RPBE//rev-vdW-DF2 gives the reaction AlClI* → AlCl* + I* on Al/Ir-terminated IrAl(110) (remark: DFT didn't follow the whole path) a forward activation barrier from the adsorbed reactant of 0.18 eV.

RPBE//rev-vdW-DF2 predicts that AlHI₂* dissociation to AlHI* + I* on the CoAl(110) surface exposing both Al and Co (remark: an adsorbate has partly split; the barrier may be too low, as DFT didn't follow the whole path) has a forward activation barrier from the adsorbed reactant of 0.18 eV.

optB88-vdW//rev-vdW-DF2 predicts that the reaction Ir(acac)(CO)2* → Ir(CH3C(O)CC(CH3)O)(CO)2* + H* on Ir(211) (acac: acetylacetonate) (remark: the same calculation in rev-vdW-DF2 missed its lab check) has a forward activation barrier from the adsorbed reactant of 1.12 eV and a TS energy vs. gas-phase reactant of -3.12 eV.

RPBE//rev-vdW-DF2 predicts that HCO* → CH* + O* on C49 TiSi₂(021) (Si-terminated, a < c < b setting) has a forward activation barrier from the adsorbed reactant of 0.50 eV.

optB88-vdW//rev-vdW-DF2 predicts that the reaction Mo(CH2CHCH2)Cp(CO)2* → Mo(cyclo[CCHCHCHCH])(CH2CHCH2)(CO)2* + H* on Mo(111) (remark: the same calculation in rev-vdW-DF2 missed its lab check) has a forward activation barrier from the adsorbed reactant of 0.59 eV and a TS energy vs. gas-phase reactant of -3.05 eV.

r2SCAN+rVV10//rev-vdW-DF2 predicts that the decomposition of surface-bound CH₃CHC to surface-bound CH₂CHC and hydrogen adatom on Ru(0001) (remark: the same calculation in rev-vdW-DF2 missed its lab check) has a forward activation barrier from the adsorbed reactant of 0.69 eV.

RPBE//rev-vdW-DF2 predicts that scission of surface-bound H₂ to 2 surface-bound H atoms on the Co/Si termination of CoSi(100) has a forward activation barrier from the adsorbed reactant of 0.47 eV and a TS energy vs. gas-phase reactant of 0.03 eV.

r2SCAN+rVV10//rev-vdW-DF2 predicts that the reaction Al(CH3)2* → Al(CH3)* + CH3* on Al/Rh-terminated RhAl(110) (remark: the same calculation in rev-vdW-DF2 missed its lab check) has a forward activation barrier from the adsorbed reactant of 0.29 eV.